Computed values

## InP(110) with a MoSi2 overlayer
DFT (r2SCAN) results
interface energy: 1.72 J/m²

## SiGe(001) with a BaSi6 overlayer
DFT (r2SCAN) results
interface energy: 0.0438 J/m²

## ZnSe(001) with a MoSi2 overlayer
DFT (r2SCAN) results
interface energy: 2.07 J/m²

## InGaAs2(110) with a Re overlayer
DFT (r2SCAN) results
interface energy: 1.30 J/m²

## In2AsP(001) with a Rh overlayer
DFT (r2SCAN) results
interface energy: -0.420 J/m²

## AlGaAs2(110) with a Ta overlayer
DFT (r2SCAN) results
interface energy: 0.605 J/m²

## TiAl on ZnSe(001)
DFT (r2SCAN) results
interface energy: 0.308 J/m²

## Si(001) with a ZrSi overlayer, with segregated Te
DFT (r2SCAN) results
interface energy: 1.54 J/m²

## AlP(110) with a LaSi overlayer
DFT (r2SCAN) results
interface energy: 0.0228 J/m²

## CdZnTe2(001) with a Sb overlayer
DFT (r2SCAN) results
interface energy: 0.621 J/m²

## GaAs(001) with a Dy overlayer
DFT (r2SCAN) results
interface energy: -3.62 J/m²

## GaSb(110) with an Au overlayer
DFT (r2SCAN) results
interface energy: 0.422 J/m²

## Si(110) with a Ru2Si overlayer
DFT (r2SCAN) results
interface energy: -0.158 J/m²

## InGaAs2(110) with a Ru overlayer
DFT (r2SCAN) results
interface energy: 1.05 J/m²

## Si(001) with a Ti5Si3 overlayer
DFT (r2SCAN) results
interface energy: 1.03 J/m²

## InAs(001) with a K overlayer
DFT (r2SCAN) results
interface energy: -0.410 J/m²

## Si(110) with a Hf2Si overlayer
DFT (r2SCAN) results
interface energy: 1.07 J/m²

## InAs(110) with a Sn overlayer
DFT (r2SCAN) results
interface energy: 0.374 J/m²

## Ge(001) with a La overlayer
DFT (r2SCAN) results
interface energy: -3.05 J/m²

## AlAs(001) with an IrGe overlayer
DFT (r2SCAN) results
interface energy: 1.02 J/m²

## Ru on InAlAs2(110)
DFT (r2SCAN) results
interface energy: 1.06 J/m²

## GaP(001) with a Ru overlayer
DFT (r2SCAN) results
interface energy: 1.17 J/m²

## GaAs(001) with a LaSi2 overlayer
DFT (r2SCAN) results
interface energy: 0.0174 J/m²

## Ge(110) with a Hf3Si2 overlayer
DFT (r2SCAN) results
interface energy: 0.991 J/m²